DFT results

intermetallic YNi2Al2 (No. 139), neutral Al-on-Ni antisite (4-fold site), relative to the pure elements, supercell of 30 atoms by DFT-r2SCAN -> formation energy 0.33 eV
Sn2PbS2Se (No. 4), neutral Pb-on-Se antisite, relative to the pure elements, supercell of 24 atoms by DFT-HSE06 (remark: doubtful: it includes the strain energy of another functional's geometry) -> formation energy 2.81 eV
elpasolite NaCs2SbCl6, neutral Cl vacancy defect, relative to the pure elements, supercell of 40 atoms by DFT-HSE06 -> formation energy 2.66 eV
intermetallic MgY3Cu8 (No. 8), neutral Cu vacancy defect (site 1 of 4), relative to the pure elements, supercell of 36 atoms by DFT-HSE06 (remark: doubtful: it includes the strain energy of another functional's geometry) -> formation energy 1.15 eV
titanium bismuth aluminum oxide TiBiAl2O6 (No. 146), neutral Li in an interstitial position, relative to the pure elements, supercell of 40 atoms by MACE-MPA-0 (machine-learned potential) -> formation energy 1.35 eV
scandium manganese germanide ScMnGe (No. 157), neutral C in an interstitial position, relative to the pure elements, supercell of 27 atoms by DFT-PBEsol -> formation energy 0.10 eV
Sc2FeSiSn (C2/m), neutral Si interstitial, 30-atom cell, from the pure elements by DFT (LDA) (remark: doubtful: it includes the strain energy of another functional's geometry) -> formation energy 0.89 eV
cobalt selenide Co5Se8 (No. 119), neutral Se self-interstitial, Co-rich case, periodic cell with 26 atoms by r²SCAN+rVV10 (remark: doubtful: it includes the strain energy of another functional's geometry) -> formation energy 2.59 eV
intermetallic Zr2Pd9Al (No. 123), neutral Al-on-Pd antisite (site 3 of 4), relative to the pure elements, supercell of 24 atoms by r²SCAN+SOC (remark: doubtful: it includes the strain energy of another functional's geometry) -> formation energy 1.04 eV
La5Ru3Al2 (I213), neutral Al interstitial, 40-atom cell, from the pure elements by PET-OMAD-S (machine-learned potential) -> formation energy 1.52 eV
scandium hafnium nitride Sc2HfN3 (No. 164), neutral C in an interstitial position, relative to the pure elements, supercell of 24 atoms by WC (remark: doubtful: it includes the strain energy of another functional's geometry) -> formation energy 4.97 eV
intermetallic Ca4AuGa3 (No. 25), neutral Au-on-Ga antisite (site 2 of 3), relative to the pure elements, supercell of 32 atoms by DFT-HSE06 (remark: doubtful: it includes the strain energy of another functional's geometry) -> formation energy -0.31 eV
MgZn2S2Te (P3m1), neutral Mg-on-Zn antisite (next to 1 S and 3 Te), 54-atom cell, from the pure elements by r²SCAN+D3(BJ)-ATM -> formation energy -0.75 eV
ordered CdS0.5Se0.5 (No. 25), neutral Cd vacancy defect (site 2 of 6), relative to the pure elements, supercell of 32 atoms by DFT-r2SCAN -> formation energy 4.42 eV
scandium titanium indium carbide ScTi2InC (No. 123), neutral In vacancy defect, relative to the pure elements, supercell of 30 atoms by r²SCAN+SOC (remark: doubtful: it includes the strain energy of another functional's geometry) -> formation energy 4.16 eV
intermetallic Sc6ZnAl5 (No. 65), neutral Al vacancy defect (site 3 of 3), relative to the pure elements, supercell of 36 atoms by PET-MAD-S 1.6 (machine-learned potential) -> formation energy 1.52 eV
InGa5Sb6 (R3), neutral In-on-Ga antisite (site 2 of 3), 24-atom cell, from the pure elements by DFT-PBEsol -> formation energy 0.22 eV
Sn3Si2 (Cm), neutral Si vacancy (site 2 of 4), 30-atom cell, Si-rich by DFT-r2SCAN -> formation energy 1.76 eV
potassium manganese oxide K3Mn2O8 (No. 166), neutral O vacancy defect (5-fold site), relative to the pure elements, supercell of 26 atoms by mBEEF (remark: doubtful: it includes the strain energy of another functional's geometry) -> formation energy 1.07 eV
K2SiAs2 (Ibam), neutral H interstitial, 30-atom cell, from the pure elements by DFT-PBEsol -> formation energy 1.17 eV
In3Ga2Al2As7 (I-4m2), neutral Al vacancy, 28-atom cell, from the pure elements by DFT-PBEsol -> formation energy 3.63 eV
intermetallic TiAl3 (No. 166), neutral Al-on-Ti antisite, Ti-rich case, periodic cell with 36 atoms by DFT-PBEsol -> formation energy -0.01 eV
intermetallic Ag3Zn4Al4 (No. 2), neutral Zn-on-Al antisite (next to 4 Ag, 3 Al and 5 Zn), relative to the pure elements, supercell of 33 atoms by SevenNet-0 (machine-learned potential) -> formation energy -0.04 eV
zirconium titanium selenide ZrTi2Se6, neutral Ti vacancy defect in a sheet, relative to the pure elements, supercell of 27 atoms by DFT-r2SCAN -> formation energy 5.33 eV
TaInOBr4 (No. 1), neutral H in an interstitial position, relative to the pure elements, supercell of 28 atoms by vdW-DF3-opt1 (remark: doubtful: it includes the strain energy of another functional's geometry) -> formation energy 0.85 eV
potassium silver copper fluoride K2AgCuF6 (No. 139), neutral He in an interstitial position, relative to the pure elements, supercell of 30 atoms by PET-OMat-S (machine-learned potential) -> formation energy 0.76 eV
intermetallic Rh4CuZn3 (No. 139), neutral Rh-on-Cu antisite, relative to the pure elements, supercell of 32 atoms by DFT-PBEsol -> formation energy 0.11 eV
calcium zinc silicide CaZn4Si3 (No. 123), neutral Zn-on-Si antisite (5-fold site), relative to the pure elements, supercell of 32 atoms by DFT-r2SCAN -> formation energy -0.06 eV
TiSn3S4Te4 (C2/m), neutral Te vacancy (next to 2 Sn, 1 Te and 1 Ti), 36-atom cell, from the pure elements by PET-OMAD-S (machine-learned potential) -> formation energy 0.58 eV
intermetallic V5W11 (No. 123), neutral vanadium vacancy defect (site 1 of 3), V-rich case, periodic cell with 32 atoms by DFT-HSE06 (remark: doubtful: it includes the strain energy of another functional's geometry) -> formation energy 4.94 eV
HfTe5, neutral Te vacancy (site 2 of 5) in a sheet, 30-atom cell, Hf-rich by PET-OMAD-S (machine-learned potential) -> formation energy 0.23 eV
Al2B5N7 (No. 8), neutral Al vacancy defect, relative to the pure elements, supercell of 70 atoms by rVV10 (remark: doubtful: the cell isn't fully relaxed) -> formation energy 7.23 eV